Computed values

orthorhombic Y8P4TeSe3 (Imm2) by r2SCAN meta-GGA -> density ρ 5.133 g/cm³, average nearest-neighbour interatomic distance 2.830 Å, a-axis lattice constant 4.032 Å, unit-cell parameter b 27.58 Å, cell length c 6.979 Å, average distance between Te and its 6 nearest neighbours 3.090 Å
Mg5PdIn (P4/mmm), Hg substituting for In, 1 in 4 by r²SCAN+SOC (remark: doubtful: it includes the strain energy of another functional's geometry) -> substitution energy E_sub -0.2 eV
tetragonal intermetallic MnNi2 (I4_1/amd) by HSEsol -> near-Fermi-level density of states (DOS, window half-width ≈ 0.4 eV) 0.360 states/eV per atom, electron spin polarization in an energy window around E_F -49.44 %, maximum site-projected spin moment 3.832 μ_B
TiFeP (P-62m), S substituting for P (next to 3 Fe and 6 Ti), 1 in 9 by DFT (PBEsol) -> substitution energy E_sub 0.3 eV